DFT results

Calculations on cubic AlAuZr in F$\bar{4}$3m, no. 216 with r²SCAN yield a net moment of 0.00 μB per atom.

Calculations on spinel AgIn$_{5}$S$_{8}$ with r²SCAN yield a bulk modulus of 73 GPa.

Calculations on orthorhombic HgO$_{3}$Pd in Cmmm, no. 65 with r²SCAN yield a net moment of 0.00 μB per atom.

With r²SCAN, we obtain for KCuPdO2 in Imma a net moment of 0.00 μB per atom.

Calculations on monoclinic B$_{2}$O$_{5}$Si in C2, no. 5 with r2SCAN0 yield a net moment of 0.00 μB per atom.

With r²SCAN, we obtain for Li2ZrV2O5 in P-1 a calculated least direct gap of 1.32 eV.

Calculations on rhombohedral MnSiTe$_{3}$ in R$\bar{3}$, no. 148 with r2SCAN+rVV10 yield a density of 5.50 g/cm³, an energy above competing phases of -22 meV/atom, a cohesive energy of 3.45 eV/atom and a states at Fermi level of 0.37 per eV per atom.

With r²SCAN, we obtain for tetragonal Li$_{2}$NdSb$_{2}$ in P4/nmm, no. 129 a density of 5.69 g/cm³, an energy above competing phases of 139 meV/atom and a states at Fermi level of 0.17 per eV per atom.

With HSE06, we obtain for tetragonal Br$_{4}$STl$_{6}$ in P4/mnc, no. 128 a calculated least direct gap of 2.09 eV.

With PBE, we obtain for tetragonal AgCrLiO$_{4}$ in I$\bar{4}$, no. 82 a density of 3.60 g/cm³, an energy above competing phases of 5 meV/atom and a cohesive energy of 4.53 eV/atom.

With r²SCAN, we obtain for cubic HTa$_{2}$ in P23, no. 195 an energy of formation of -0.12 eV per atom. Measurements on HTa2 (phase not stated) find a formation enthalpy of -32.6 kJ/mol, or -0.113 eV/atom (single crystal, 298 K).

With r²SCAN, we obtain for hexagonal Laves phase Be$_{2}$W (nonmagnetic calculation) a shear modulus of 185 GPa and a Young's modulus of 438 GPa.